1. YPtGa5 (P4/mmm, #123): DFT (r2SCAN) formation energy per atom -0.60 eV atom⁻¹